La6Bi2Sb3Se(11-2) surface [C2/m, #12], outermost layer La6Bi2Sb3Se, subsurface La6Bi2Sb3Se
functional: r2SCAN+rVV10
outer atoms move out from slab middle (Bi): 0.16 Å
outer atoms move out from slab middle (Se): -0.15 Å